DFT results

[r2SCAN ΔSCF] low-density amorphous InGaZnO₄ (4.75 g/cm³), Zn atom (neighbours O at 1.90, 1.91, 1.92 and 2.21 Å; nearest metal Zn at 2.91 Å), melt-quench model no. 2, without defects (remark: not checked against measurements; a learned potential made the glass): core-level Zn 2p binding-energy shift (relative to its element's mean in the defect-free film) = -0.21 eV